Q: What does r²SCAN-D4/SMD//B3LYP-D4 give for the SiH2(SiH2)3 + HF2⁻ reaction in water (Si-Si cleavage at SiH2-SiH2, ring cluster model of a-Si) (associative attack at 1 molar etchant, with 3 more water molecules included explicitly) (remark: this method missed its lab check)?
A: The complexation free energy at 25 °C (reactant complex minus separated reactants) is 22.6 kJ mol⁻¹, the Gibbs free energy change at 25 °C from the separated reactants to transition state 1 (Si-F bond-forming step) is 52.9 kJ mol⁻¹, the free-energy difference at 25 °C (first intermediate, an adduct, minus separated reactants) is 44.3 kJ mol⁻¹, the G_rel of the second TS (Si–Si bond rupture, 25 °C, zero at the isolated reactants) is 58.2 kJ mol⁻¹, the G_rel of intermediate 2 after bond scission and attachment of a new group to the center (25 °C, reference: separated reactants) is 39.6 kJ mol⁻¹ and the ΔG(separated reactants → product complex) at 25 °C is -104.6 kJ mol⁻¹.

Q: What does r²SCAN-D4/SMD//B3LYP-D4 give for the aqueous oxidation of the Si-Si bond of SiF-Si at a corner of a ten-atom cage cut from silicon and capped with H, as on a (111) face (a cluster model of silicon) by peracetic acid (multistep oxidation in 1 M etchant with 3 extra explicit solvent waters) (remark: this method missed its lab check)?
A: The complexation free energy at 25 °C (reactant complex minus separated reactants) is 22.5 kJ mol⁻¹, the free energy of the adduct intermediate relative to the isolated reactants at 25 °C is 62.8 kJ mol⁻¹, the free energy of the second transition state (Si–O bond forming, Si–Si and O–O bonds breaking, hydrogen transfer) with respect to the isolated reactants at 25 °C is 46.2 kJ mol⁻¹ and the ΔG(separated reactants → product complex) at 25 °C is -460.5 kJ mol⁻¹.

Task: estimate the ωB97M-V/SMD//B3LYP-D4 result for Si–N bond cleavage in the silicon oxynitride cluster model Si(OSiH3)3-NHSiH3 by OH⁻ in aqueous solution (associative attack at 1 molar etchant, with 3 more water molecules included explicitly) (remark: this method missed its lab check).
Answer: complexation free energy at 25 °C (reactant complex minus separated reactants) 33.2 kJ mol⁻¹, Gibbs free energy change at 25 °C from the separated reactants to transition state 1 (Si-O bond-forming step) 39.9 kJ mol⁻¹, free-energy difference at 25 °C (first intermediate, an adduct, minus separated reactants) -2.8 kJ mol⁻¹, Gibbs free energy of the second transition state (H transfer) relative to the separated reactants at 25 °C 37.1 kJ mol⁻¹, ΔG of the second intermediate vs. separated reactants (adduct, 25 °C) 25.5 kJ mol⁻¹ and ΔG(separated reactants → product complex) at 25 °C -37.0 kJ mol⁻¹

Q: What does r²SCAN-D4/SMD//B3LYP-D4 give for the aqueous reaction in which H2O2 combined with HCl oxidizes the silicon–silicon bond of SiH2(SiH3)-SiH3 (a molecular model of silicon) (one-step oxidation mechanism, with 3 additional explicit waters, etchant as a preformed complex at 1 M) (remark: this method missed its lab check)?
A: The complexation free energy at 25 °C (reactant complex minus separated reactants) is 29.6 kJ mol⁻¹, the Gibbs energy of the transition state relative to the separated reactants (2 Si-O bonds form, Si-Si breaks, O-O breaks and H transfer, 25 °C) is 90.3 kJ/mol and the ΔG(separated reactants → product complex) at 25 °C is -455.7 kJ mol⁻¹.

Task: estimate the ωB97M-V/C-PCM//B3LYP-D4 result for the HF-promoted aqueous hydrolysis of Si(OH)2F-F at the Si-F bond (associative attack at 1 molar etchant, with 3 more water molecules included explicitly) (remark: this method missed its lab check).
Answer: complexation free energy at 25 °C (reactant complex minus separated reactants) 17.1 kJ mol⁻¹, first transition-state free energy with respect to infinitely separated reactants (silicon–oxygen bond formation and hydrogen transfer, 25 °C) 38.5 kJ mol⁻¹, free energy of the adduct intermediate relative to the isolated reactants at 25 °C 31.0 kJ mol⁻¹, Gibbs free energy ΔG at 25 °C of the second transition state, involving cleavage of the Si–F bond and 4 hydrogen transfers, referenced to infinitely separated reactants 70.5 kJ mol⁻¹ and ΔG(separated reactants → product complex) at 25 °C 46.0 kJ mol⁻¹

Q: What does LC-ωPBE-D3(BJ)/SMD//B3LYP-D4 give for the reaction of the silicon oxynitride model cluster Si(OSiH3)2(OH)-NHSiH3 with HF and H3O⁺ in water to break the Si–N bond (reactants plus 3 explicit H2O, preformed etchant complex conc. 1 M, associative mechanism) (remark: this method missed its lab check)?
A: The complexation free energy at 25 °C (reactant complex minus separated reactants) is 17.4 kJ mol⁻¹, the first transition-state free energy with respect to infinitely separated reactants (silicon–fluorine bond formation and hydrogen transfer, 25 °C) is 32.1 kJ mol⁻¹, the free energy of the adduct intermediate relative to the isolated reactants at 25 °C is -13.1 kJ mol⁻¹, the free energy of the second transition state (Si–N bond breaking) relative to the isolated reactants at 25 °C is 11.3 kJ mol⁻¹ and the ΔG(separated reactants → product complex) at 25 °C is -52.8 kJ mol⁻¹.

Task: estimate the PBE0-D3(BJ)/SMD//B3LYP-D4 result for the aqueous cleavage of the Si-C bond of Si(CH2SiH3)(OH)2-CH2SiH3 (a cluster model of SiC or SiCO) by HF2⁻ (3 further explicit waters, etchant at 1 mol/L, associative path) (remark: this method missed its lab check).
Answer: complexation free energy at 25 °C (reactant complex minus separated reactants) 11.1 kJ mol⁻¹, Gibbs free energy change at 25 °C from the separated reactants to transition state 1 (Si-F bond-forming step) 76.2 kJ mol⁻¹, free energy of the adduct intermediate relative to the isolated reactants at 25 °C 56.2 kJ mol⁻¹, Gibbs energy at 25 °C of the second activated complex (Si–C bond scission and 3 hydrogen transfers) taking the separated reactants as zero 148.4 kJ mol⁻¹ and ΔG(separated reactants → product complex) at 25 °C -76.5 kJ mol⁻¹

Q: What does ωB97M-V/SMD//B3LYP-D4 give for hydrolytic Si–N scission mediated by aqueous H3PO4 in a Si(NHSiH3)(NH2)2-NH2 cluster representing silicon nitride (associative attack at 1 molar etchant, with 3 more water molecules included explicitly) (remark: this method missed its lab check)?
A: The complexation free energy at 25 °C (reactant complex minus separated reactants) is -11.5 kJ mol⁻¹, the Gibbs free energy change at 25 °C from the separated reactants to transition state 1 (Si-O bond-forming step) is 10.2 kJ mol⁻¹, the free-energy difference at 25 °C (first intermediate, an adduct, minus separated reactants) is -13.4 kJ mol⁻¹, the ΔG of the second intermediate vs. separated reactants (adduct, 25 °C) is -59.5 kJ mol⁻¹, the free energy of the third transition state (Si-N bond breaking) with respect to the isolated reactants at 25 °C is -32.6 kJ mol⁻¹ and the ΔG(separated reactants → product complex) at 25 °C is -66.9 kJ mol⁻¹.

Task: estimate the r²SCAN-D4/SMD//B3LYP-D4 result for the NH3-promoted aqueous-phase hydrolysis of the Ga-N linkage in the Ga(OH)2(H2O)-NHGa(OH)2(H2O) cluster representing GaN (microsolvated by 3 additional H2O, c(etchant) = 1 mol/L, bond hydrolysis) (remark: this method missed its lab check; includes the metal's uptake of water; the metal may hold too few waters; forms with a further bridge, which can be much lower, were left out).
Answer: complexation free energy at 25 °C (reactant complex minus separated reactants) -34.7 kJ mol⁻¹, G(TS) − ΣG(isolated reactants) for Ga–N bond cleavage at 25 °C 24.1 kJ mol⁻¹ and ΔG(separated reactants → product complex) at 25 °C -44.2 kJ mol⁻¹

Q: What does ωB97M-V/C-PCM//B3LYP-D4 give for the aqueous oxidation of the Si-Si bond of SiF-Si under the dimer of a nine-atom cage cut from Si(100) and capped with H (a cluster model of silicon) by peracetic acid (multistep oxidation in 1 M etchant with 3 extra explicit solvent waters) (remark: this method missed its lab check)?
A: The complexation free energy at 25 °C (reactant complex minus separated reactants) is 30.1 kJ mol⁻¹, the first transition-state free energy with respect to infinitely separated reactants (silicon–oxygen bond formation and hydrogen transfer, 25 °C) is 76.1 kJ mol⁻¹, the free energy of the adduct intermediate relative to the isolated reactants at 25 °C is 75.3 kJ mol⁻¹, the free energy of the second transition state (Si–O bond forming, Si–Si and O–O bonds breaking, hydrogen transfer) with respect to the isolated reactants at 25 °C is 90.0 kJ mol⁻¹ and the ΔG(separated reactants → product complex) at 25 °C is -484.0 kJ mol⁻¹.

Task: estimate the DLPNO-CCSD(T)/CBS//B3LYP-D4 plus ωB97M-V/SMD solvation result for the aqueous oxidation of the Si-Si bond of Si(OH)3-SiH3 (a cluster model of silicon) by Cl2 (3 further explicit waters, etchant at 1 mol/L, one-step oxidation) (remark: this method missed its lab check).
Answer: complexation free energy at 25 °C (reactant complex minus separated reactants) 20.0 kJ mol⁻¹, Gibbs energy of the transition state relative to the separated reactants (2 Si-Cl bonds form, Si-Si breaks and Cl-Cl breaks, 25 °C) 85.0 kJ/mol and ΔG(separated reactants → product complex) at 25 °C -400.9 kJ mol⁻¹

Q: What does ωB97M-V/C-PCM//B3LYP-D4 give for the aqueous HO2⁻ etch step that breaks the Ge-Si bond of the SiGe model cluster GeH2(SiH3)-SiH3 but not the etchant's O-O bond (explicit solvation by 3 extra waters, 1 molar etchant, direct channel, not via an adduct) (remark: this method missed its lab check)?
A: The complexation free energy at 25 °C (reactant complex minus separated reactants) is 29.9 kJ mol⁻¹, the Gibbs free energy change from the separated reactants to the bond-cleaved intermediate bearing a new group on the central atom at 25 °C is 108.5 kJ mol⁻¹, the Gibbs free energy of the second transition state (H transfer) relative to the separated reactants at 25 °C is 112.1 kJ mol⁻¹ and the ΔG(separated reactants → product complex) at 25 °C is 26.2 kJ mol⁻¹.

Task: estimate the LC-ωPBE-D3(BJ)/SMD//B3LYP-D4 result for Si–C bond scission in SiF3-CH3, a molecular model of low-k organosilicate glass, via acidic hydrolysis with H3O⁺ in water (no further explicit waters, etchant at 1 mol/L, direct path with no adduct) (remark: this method missed its lab check; with so few waters the separated reactants lie too high, so the etchant seems too reactive).
Answer: complexation free energy at 25 °C (reactant complex minus separated reactants) 27.3 kJ mol⁻¹, Gibbs energy of the transition state relative to the separated reactants (Si-O forms, Si-C breaks and H transfer, 25 °C) 187.5 kJ/mol and ΔG(separated reactants → product complex) at 25 °C 50.1 kJ mol⁻¹

Q: What does PBE0-D3(BJ)/SMD//B3LYP-D4 give for the aqueous cleavage of the Ge-O bond of GeH2(GeH3)-OH (a cluster model of germanium) by HCl (3 further explicit waters, etchant at 1 mol/L, its parts already together, associative path) (remark: this method missed its lab check)?
A: The complexation free energy at 25 °C (reactant complex minus separated reactants) is 7.9 kJ mol⁻¹, the free energy of activation from the separated reactants to the first transition state at 25 °C (Ge–Cl bond formation with 2 hydrogen transfers) is 24.7 kJ mol⁻¹, the free energy of the adduct intermediate relative to the isolated reactants at 25 °C is -2.1 kJ mol⁻¹ and the ΔG(separated reactants → product complex) at 25 °C is -2.0 kJ mol⁻¹.

Q: What does r²SCAN-D4/SMD//B3LYP-D4 give for F⁻-induced Si–Sn bond scission in the SiGeSn model cluster SiH2(OH)-SnH3 in water (explicit solvation by 3 extra waters, 1 molar etchant, direct channel, not via an adduct) (remark: this method missed its lab check)?
A: The complexation free energy at 25 °C (reactant complex minus separated reactants) is 16.2 kJ mol⁻¹, the G_rel of the first TS (Si-F forming, Si-Sn breaking) at 25 °C, referenced to the free reactants is 42.6 kJ mol⁻¹, the Gibbs free energy change from the separated reactants to the bond-cleaved intermediate bearing a new group on the central atom at 25 °C is -22.7 kJ mol⁻¹, the Gibbs free energy of the second transition state (H transfer) relative to the separated reactants at 25 °C is 1.2 kJ mol⁻¹ and the ΔG(separated reactants → product complex) at 25 °C is -49.3 kJ mol⁻¹.

Task: estimate the LC-ωPBE-D3(BJ)/SMD//B3LYP-D4 result for the aqueous cleavage of the Si-O bond of Si(OH)3-OSi(OH)3 (a cluster model of SiO2) by water (1 further explicit water, in pure water, associative path) (remark: this method missed its lab check).
Answer: complexation free energy at 25 °C (reactant complex minus separated reactants) 5.8 kJ mol⁻¹, Gibbs free energy change at 25 °C from the separated reactants to transition state 1 (Si-O bond-forming step) 64.5 kJ mol⁻¹, free energy of the adduct intermediate relative to the isolated reactants at 25 °C 62.2 kJ mol⁻¹, Gibbs free energy ΔG at 25 °C of the second transition state, involving cleavage of the Si–O bond and 2 hydrogen transfers, referenced to infinitely separated reactants 108.6 kJ mol⁻¹ and ΔG(separated reactants → product complex) at 25 °C 23.9 kJ mol⁻¹

Task: estimate the r²SCAN-D4/SMD//B3LYP-D4 result for HF-induced splitting of SiH(GeH3)F-GeH3 (SiGe model cluster) at its Si–Ge bond under aqueous conditions (associative attack at 1 molar etchant, with 3 more water molecules included explicitly) (remark: this method missed its lab check).
Answer: complexation free energy at 25 °C (reactant complex minus separated reactants) 29.1 kJ mol⁻¹, first transition-state free energy with respect to infinitely separated reactants (silicon–fluorine bond formation and hydrogen transfer, 25 °C) 28.2 kJ mol⁻¹, free-energy difference at 25 °C (first intermediate, an adduct, minus separated reactants) 24.8 kJ mol⁻¹, free energy of the second transition state (Si–Ge bond breaking) relative to the isolated reactants at 25 °C 68.3 kJ mol⁻¹, G_rel of intermediate 2 after bond scission and attachment of a new group to the center (25 °C, reference: separated reactants) 56.5 kJ mol⁻¹ and Gibbs energy ΔG of transition state 3 (hydrogen transfer step) with respect to infinitely separated reactants at 25 °C 81.2 kJ mol⁻¹

Task: estimate the PBE0-D3(BJ)/SMD//B3LYP-D4 result for aqueous H2O2 oxidation of the Si–H bond in the SiGe model cluster Si(GeH3)(SiH3)(OH)–H (multistep oxidation in 1 M etchant with 3 extra explicit solvent waters) (remark: this method missed its lab check).
Answer: complexation free energy at 25 °C (reactant complex minus separated reactants) 17.8 kJ mol⁻¹, free energy of the adduct intermediate relative to the isolated reactants at 25 °C 72.8 kJ mol⁻¹, TS2 free energy relative to the sum of the isolated reactants (H-O forms as Si-H and O-O break with H transfer, T = 25 °C) 107.0 kJ mol⁻¹ and ΔG(separated reactants → product complex) at 25 °C -418.1 kJ mol⁻¹

Q: What does ωB97M-V/C-PCM//B3LYP-D4 give for the reaction of H2PO4⁻ with the SiGe oxide model cluster Ge(OH)3-OSiH3 in water that breaks the Ge–O bond (associative attack at 1 molar etchant, with 3 more water molecules included explicitly) (remark: this method missed its lab check)?
A: The complexation free energy at 25 °C (reactant complex minus separated reactants) is -4.3 kJ mol⁻¹, the Gibbs free energy change at 25 °C from the separated reactants to transition state 1 (Ge-O bond-forming step) is 13.1 kJ mol⁻¹, the free energy of the adduct intermediate relative to the isolated reactants at 25 °C is -3.2 kJ mol⁻¹, the ΔG_TS2 (Ge-O breaking + H transfer, T = 25 °C, relative to the free reactants) is 19.6 kJ mol⁻¹ and the ΔG(separated reactants → product complex) at 25 °C is 6.0 kJ mol⁻¹.

Task: estimate the ωB97M-V/SMD//B3LYP-D4 result for the aqueous cleavage of the Si-O bond of SiF3-OSiH3 (a cluster model of SiO2) by water (helped by NH3) (3 further explicit waters, etchant at 1 mol/L, associative path) (remark: this method missed its lab check).
Answer: complexation free energy at 25 °C (reactant complex minus separated reactants) 28.9 kJ mol⁻¹, free-energy difference at 25 °C (first intermediate, an adduct, minus separated reactants) 10.6 kJ mol⁻¹, ΔG of the second intermediate vs. separated reactants (adduct, 25 °C) -38.4 kJ mol⁻¹, G_rel of the 3rd TS (Si-O bond-forming step, T = 25 °C, zero at separated reactants) -9.4 kJ mol⁻¹, Gibbs free energy of the third intermediate (adduct) relative to the separated reactants at 25 °C -14.1 kJ mol⁻¹ and G_rel of the 4th TS (3 hydrogen transfers, 25 °C, zero at separated reactants) 21.3 kJ mol⁻¹

Task: estimate the ωB97M-V/SMD//B3LYP-D4 result for the cleavage of the Ge-H bond in Ge(GeH3)3-H (Ge cluster model) by aqueous HF2⁻ (explicit solvation by 3 extra waters, 1 molar etchant, direct channel, not via an adduct) (remark: this method missed its lab check).
Answer: complexation free energy at 25 °C (reactant complex minus separated reactants) 28.3 kJ mol⁻¹, Gibbs energy of activation Δ‡G from separated reactants (germanium–fluorine bond formation, germanium–hydrogen bond cleavage and hydrogen transfer, T = 25 °C) 135.1 kJ mol⁻¹ and ΔG(separated reactants → product complex) at 25 °C 23.0 kJ mol⁻¹

Q: What does PBE0-D3(BJ)/SMD//B3LYP-D4 give for the aqueous oxidation of the Ge-Si bond of GeH2-Si on an edge of a ten-atom cage cut from silicon and capped with H, as on a (100) face, with Si elsewhere (a cluster model of SiGe) by HO2⁻ (multistep oxidation in 1 M etchant with 3 extra explicit solvent waters) (remark: this method missed its lab check)?
A: The complexation free energy at 25 °C (reactant complex minus separated reactants) is 30.7 kJ mol⁻¹, the Gibbs free energy change at 25 °C from the separated reactants to transition state 1 (Si-O bond-forming step) is 39.2 kJ mol⁻¹, the intermediate Gibbs free energy w.r.t. reactants at infinite separation (unbroken bond, 25 °C) is 16.3 kJ mol⁻¹, the Gibbs energy of the second transition state relative to the separated reactants (Ge-O forms, Ge-Si breaks and O-O breaks, 25 °C) is 51.9 kJ/mol and the ΔG(separated reactants → product complex) at 25 °C is -367.5 kJ mol⁻¹.

Task: estimate the PBE0-D3(BJ)/SMD//B3LYP-D4 result for the aqueous cleavage of the Si-Si bond of Si(BH3⁻)(SiH3)(OH)-SiH3 (a cluster model of silicon with boron) by F⁻ (explicit solvation by 3 extra waters, 1 molar etchant, direct channel, not via an adduct) (remark: this method missed its lab check; continuum solvation is poor at so high a charge).
Answer: complexation free energy at 25 °C (reactant complex minus separated reactants) 23.0 kJ mol⁻¹, ΔG(TS1) vs. separated reactants (Si-F forms, Si-Si breaks, 25 °C) 91.5 kJ mol⁻¹, Gibbs free energy change from the separated reactants to the bond-cleaved intermediate bearing a new group on the central atom at 25 °C 60.0 kJ mol⁻¹, Gibbs free energy of the second transition state (H transfer) relative to the separated reactants at 25 °C 65.2 kJ mol⁻¹ and ΔG(separated reactants → product complex) at 25 °C -18.4 kJ mol⁻¹

Q: What does LC-ωPBE-D3(BJ)/SMD//B3LYP-D4 give for HF-induced splitting of Si(OSiH3)(OH)2-OSiH3 (SiO2 model cluster) at its Si–O bond under aqueous conditions (associative attack at 1 molar etchant, with 6 more water molecules included explicitly) (remark: this method missed its lab check)?
A: The complexation free energy at 25 °C (reactant complex minus separated reactants) is 24.7 kJ mol⁻¹, the Gibbs free energy change at 25 °C from the separated reactants to transition state 1 (Si-F bond-forming step) is 65.1 kJ mol⁻¹, the free-energy difference at 25 °C (first intermediate, an adduct, minus separated reactants) is 48.3 kJ mol⁻¹, the G_rel of the 2nd TS (2 H transfers, T = 25 °C, zero at isolated reactants) is 47.7 kJ mol⁻¹, the ΔG of the second intermediate vs. separated reactants (adduct, 25 °C) is 46.1 kJ mol⁻¹ and the ΔG(separated reactants → product complex) at 25 °C is 23.1 kJ mol⁻¹.

Task: estimate the ωB97M-V/C-PCM//B3LYP-D4 result for the aqueous reaction of HCl with Si(OH)3–N(SiH3)2 (a molecular model of silicon nitride) to cleave the Si–N linkage (3 additional explicit water molecules, 1 M preassociated etchant, direct pathway without adduct formation) (remark: this method missed its lab check).
Answer: complexation free energy at 25 °C (reactant complex minus separated reactants) 17.2 kJ mol⁻¹, ΔGTS vs. isolated reactants (Si–Cl formation + Si–N scission, T = 25 °C) 50.5 kJ mol⁻¹ and ΔG(separated reactants → product complex) at 25 °C 19.5 kJ mol⁻¹

Task: estimate the PBE0-D3(BJ)/SMD//B3LYP-D4 result for the aqueous cleavage of the Si-Si bond of SiH3-SiH3 (a cluster model of silicon) by water (helped by HF) (explicit solvation by 3 extra waters, 1 molar etchant, direct channel, not via an adduct) (remark: this method missed its lab check).
Answer: complexation free energy at 25 °C (reactant complex minus separated reactants) 27.5 kJ mol⁻¹, Gibbs energy at 25 °C of the activated complex (forming Si···O, breaking Si···Si, transfer of 5 H) minus that of the isolated reactants 137.6 kJ mol⁻¹ and ΔG(separated reactants → product complex) at 25 °C -29.4 kJ mol⁻¹

Task: estimate the ωB97M-V/C-PCM//B3LYP-D4 result for the aqueous oxidation of the Si-Si bond of SiH(OH)-Si on an edge of a ten-atom cage cut from silicon and capped with H, as on a (100) face (a cluster model of silicon) by peracetic acid (multistep oxidation in 1 M etchant with 3 extra explicit solvent waters) (remark: this method missed its lab check).
Answer: complexation free energy at 25 °C (reactant complex minus separated reactants) 25.9 kJ mol⁻¹, free energy of activation from the separated reactants to the first transition state at 25 °C (Si–O bond formation with 3 hydrogen transfers) 89.1 kJ mol⁻¹, free energy of the adduct intermediate relative to the isolated reactants at 25 °C 38.1 kJ mol⁻¹, Gibbs energy of the second transition state relative to the separated reactants (2 Si-O bonds form, Si-Si breaks and O-O breaks, 25 °C) 83.1 kJ/mol and ΔG(separated reactants → product complex) at 25 °C -482.7 kJ mol⁻¹

Q: What does ωB97M-V/C-PCM//B3LYP-D4 give for the aqueous cleavage of the Si-N bond of SiCl(OH)2-NHSiH3 (a cluster model of nitride with leftover Cl) by H3PO4 (associative attack at 1 molar etchant, with 3 more water molecules included explicitly) (remark: this method missed its lab check)?
A: The complexation free energy at 25 °C (reactant complex minus separated reactants) is 14.4 kJ mol⁻¹, the Gibbs free energy change at 25 °C from the separated reactants to transition state 1 (Si-O bond-forming step) is 35.1 kJ mol⁻¹, the free-energy difference at 25 °C (first intermediate, an adduct, minus separated reactants) is 12.7 kJ mol⁻¹, the G_rel of the 2nd TS (2 H transfers, T = 25 °C, zero at isolated reactants) is 21.6 kJ mol⁻¹, the ΔG of the second intermediate vs. separated reactants (adduct, 25 °C) is 4.5 kJ mol⁻¹ and the free energy of the third transition state (Si-N bond breaking) with respect to the isolated reactants at 25 °C is 23.9 kJ mol⁻¹.

Task: estimate the r²SCAN-D4/SMD//B3LYP-D4 result for Ge-Si bond breaking by H2O in the water-solvated GeH(SiH3)2-SiH3 cluster model of SiGe (adduct-free direct route in pure H₂O, 3 explicit waters in addition to the reactants) (remark: this method missed its lab check).
Answer: complexation free energy at 25 °C (reactant complex minus separated reactants) 21.0 kJ mol⁻¹, Gibbs free energy of the transition state (Ge–O formation, Ge–Si cleavage, 4 H transfers) relative to the separated reactants at 25 °C 190.4 kJ mol⁻¹ and ΔG(separated reactants → product complex) at 25 °C 38.4 kJ mol⁻¹

Task: estimate the r²SCAN-D4/SMD//B3LYP-D4 result for the aqueous cleavage of the Ge-Si bond of GeH2(SiH3)-SiH3 (a cluster model of SiGe) by F⁻ (3 further explicit waters, etchant at 1 mol/L, direct path with no adduct) (remark: this method missed its lab check).
Answer: complexation free energy at 25 °C (reactant complex minus separated reactants) 35.7 kJ mol⁻¹, Gibbs energy of the first transition state relative to the separated reactants (Ge-F forms, Ge-O forms and Ge-Si breaks, 25 °C) 174.2 kJ/mol, Gibbs free energy change from the separated reactants to the bond-cleaved intermediate bearing a new group on the central atom at 25 °C 165.1 kJ mol⁻¹, Gibbs free energy of the second transition state (H transfer) relative to the separated reactants at 25 °C 157.9 kJ mol⁻¹ and ΔG(separated reactants → product complex) at 25 °C 61.8 kJ mol⁻¹

Task: estimate the r²SCAN-D4/SMD//B3LYP-D4 result for the HF-promoted aqueous hydrolysis of Si(OH)3-Cl at the Si-Cl bond (explicit solvation by 3 extra waters, 1 molar etchant, direct channel, not via an adduct) (remark: this method missed its lab check).
Answer: complexation free energy at 25 °C (reactant complex minus separated reactants) 13.4 kJ mol⁻¹, Gibbs free energy of the transition state (Si–O formation, Si–Cl cleavage, 2 H transfers) relative to the separated reactants at 25 °C 47.8 kJ mol⁻¹ and ΔG(separated reactants → product complex) at 25 °C -23.8 kJ mol⁻¹

Task: estimate the r²SCAN-D4/SMD//B3LYP-D4 result for the oxidation of the Ge–Si bond in the SiGe cluster model GeH2(SiH3)-SiH3 by HOCl in aqueous solution (3 additional explicit water molecules, 1 M etchant, single-step oxidation) (remark: this method missed its lab check).
Answer: complexation free energy at 25 °C (reactant complex minus separated reactants) 29.8 kJ mol⁻¹, Gibbs energy of the transition state relative to the separated reactants (Ge-O forms, Si-O forms, Ge-Si breaks, O-Cl breaks and H transfer, 25 °C) 67.2 kJ/mol and ΔG(separated reactants → product complex) at 25 °C -333.3 kJ mol⁻¹